Simulation summary

When a C atom (in C5H14InO; bonded to 3 H and In; one of 2 alike) of reacted InMe2(OiPr) (turned into C5H14InO (with H from the slab, on O)) on α-cristobalite SiO2(101) surface with 4.9 single silanol groups per nm² (surface concentration Γ = 0.61 nm⁻²) is calculated with PBEsol ΔSCF on r2SCAN+rVV10 geometries (remark: not checked against measurements; other products may be lower), the core-level C 1s binding-energy shift (relative to C bonded to 3 H and In in gaseous InMe2(OiPr)) is -0.36 eV.
When a C atom (bonded to H and 2 C) of intact adsorbed acetylacetone (enol) on bare (111)-oriented aluminum surface (surface concentration Γ = 0.91 nm⁻²) is calculated with r2SCAN ΔSCF on r2SCAN+rVV10 geometries (remark: not checked against measurements), the core-level C 1s binding-energy shift (relative to C bonded to H and 2 C in gaseous Hacac, after adding the adsorbate-free surface's work function) is -1.97 eV, the initial-state part of the C 1s shift (relative to C bonded to H and 2 C in gaseous Hacac, after adding the adsorbate-free surface's work function) is 0.34 eV and the final-state (screening) part of the C 1s shift (relative to C bonded to H and 2 C in gaseous Hacac, after adding the adsorbate-free surface's work function) is -2.31 eV.
When a C atom (in C11H24HfN3, which has no bond to the surface; bonded to H, 2 C and Hf; one of 5 alike) of reacted HfCp(NMe2)3 (turned into C11H24HfN3 (with H from the slab, with no bond to the surface)) on Ru(0001) slab with H adatoms in threefold fcc sites at full monolayer coverage (surface concentration Γ = 0.99 nm⁻²) is calculated with r2SCAN ΔSCF on r2SCAN+rVV10 geometries (remark: not checked against measurements; other products may be lower; the hole is probably overscreened in this small cell; a charge-transfer final state, so the main line may lie higher), the core-level C 1s binding-energy shift (relative to C bonded to H, 2 C and Hf in gaseous HfCp(NMe2)3, after adding the adsorbate-free surface's work function) is 0.82 eV and the final-state (screening) part of the C 1s shift (relative to C bonded to H, 2 C and Hf in gaseous HfCp(NMe2)3, after adding the adsorbate-free surface's work function) is -1.50 eV.
When a C atom (in C5H7O2; bonded to O and 2 C; one of 2 alike) of reacted acetylacetone (enol) (split into C5H7O2 (on Hf) and H (on N)) on aminated (001)-oriented monoclinic HfO2 with surface densities of 3.8 nm⁻² for bridging NH2 and 3.8 nm⁻² for bridging OH (surface concentration Γ = 0.95 nm⁻²) is calculated with HSE06 ΔSCF on r2SCAN+rVV10 geometries (remark: not checked against measurements; the surface is metastable, as it has a lower form; other products may be lower; less sure, as electrons probably drifted into a level that the hole pulls down), the ΔBE(C 1s) vs. C bound to O and 2 C in Hacac(g), with bonds of 1.25, 1.43 and 1.50 Å to heavy atoms is -0.96 eV.